Computed values

Q: What does scalar-relativistic r2SCAN give for an isolated system of one neutral sulfur atom and one neutral iodine atom (lowest-energy spin-unrestricted solution found)?
A: The expectation value of S² at a separation of 2 Å is 0.76 and the expectation value of S² at a separation of 2.2 Å is 0.76.

Task: estimate the scalar-relativistic r2SCAN result for an isolated system of one neutral silicon atom and one neutral potassium atom (lowest-energy spin-unrestricted solution found).
Answer: expectation value of S² at a separation of 1 Å 0.82, expectation value of S² at a separation of 1.1 Å 0.77, expectation value of S² at a separation of 1.2 Å 0.77, expectation value of S² at a separation of 1.3 Å 0.77, expectation value of S² at a separation of 1.4 Å 0.77 and expectation value of S² at a separation of 1.5 Å 0.77